First-principles data

r2SCAN+rVV10 gives Al(CH3)3 on a clean Ni(111) slab (associative (non-dissociative) adsorption at 1.20 nm⁻²) (remark: this method missed its lab check; at best metastable, as a reacted form is lower in r2SCAN+rVV10) an adsorption energy with respect to half a free trimethylaluminium dimer of -1.14 eV.

RPBE//rev-vdW-DF2 gives CH2C* dissociation into CH2* and C* on the Si-terminated PtSi(011) surface (lattice parameters b < a < c) (remark: the surface itself rearranges) an activation energy from the adsorbed reactant of 2.54 eV.